Crystal & System & Method & Remark & Alloy formation energy referenced to the corresponding BiSb$_3$Se$_2$Te$_4$ and BiSb$_3$Se$_2$S$_4$ sheets [meV atom⁻¹] \\
\hline
BiSb3Se2Te3S & sheet & DFT (PBE) & doubtful: it includes the strain energy of another functional's geometry & 8.367 \\